DFT results

Task: estimate the HSE06+SOC result for hole-type charge carriers in cubic SrCaAgBi (space group F-43m, cubic).
Answer: Seebeck coefficient at 900 K and a carrier concentration of 1e+18 cm⁻³ -32 uV/K, Seebeck coefficient at 900 K and a carrier concentration of 1e+19 cm⁻³ -24 uV/K, Seebeck coefficient at 900 K and a carrier concentration of 1e+20 cm⁻³ 46 uV/K and Seebeck coefficient at 900 K and a carrier concentration of 1e+21 cm⁻³ 89 uV/K

Task: estimate the r2SCAN+SOC result for rhombohedral Ag3SeO3F3 (space group R3, rhombohedral) (remark: The undoped crystal's own electrons and holes change the coefficient by 10 μV/K or more up to 10²¹ per cm³ at 300 K, up to 10²¹ at 600 K and up to 10²¹ at 900 K, and the second set's often at heavier doping and lower temperature too. Those values, of which some even have their sign reversed, hang on the overlap, and on giving electrons and holes the same relaxation time. r2SCAN can close a real gap. HSE06 gives these bands a gap of 0.95 eV; The holes are so heavy that they may hop rather than move in bands, which the calculation assumes).
Answer: intrinsic conductivity normalised by the relaxation time τ at room temperature 5.2 ×10¹⁸ per Ω m s, intrinsic conductivity normalised by the relaxation time τ at 600 K 9.4 ×10¹⁸ per Ω m s and intrinsic conductivity normalised by the relaxation time τ at 900 K 14 ×10¹⁸ per Ω m s

Task: estimate the r2SCAN+SOC result for n-type conduction in rhombohedral Al3O3(PO4) (space group R3m, rhombohedral).
Answer: (S²σ/τ)_max at room temperature 2.8 ×10¹⁰ W/(m K² s), (S²σ/τ)_max at T = 600 K 7.7 ×10¹⁰ W/(m K² s) and (S²σ/τ)_max at T = 900 K 14 ×10¹⁰ W/(m K² s)

Q: What does r²SCAN give for monoclinic strontium metaniobate (space group C2/m, monoclinic) (at 600 K)?
A: The median group velocity of heat-carrying phonons along the direction of lowest thermal conductivity is 1.9 km/s and the κ-weighted median phonon lifetime for transport along the least conductive direction is 4.7 ps.